RPBE//rev-vdW-DF2 run on reaction Rh(acac)(cod)* → Rh(cod)* + acac* on Rh(111) precovered with 23.5 B per nm², 1.57 nm² cell, acac: acetylacetonate, cod: 1,5-cyclooctadiene (remark: the layer has a lower arrangement that the search missed; the barrier may be far too high, as the path may not begin at the reactant's lowest pose; the saddle has no imaginary mode on a rigid slab; the surface itself rearranges; the search may have missed a lower arrangement of the layer; DFT didn't follow the whole path; the saddle is mainly another motion than the bond's breaking) finished: transition-state energy relative to the gas-phase reactant = 0.20 eV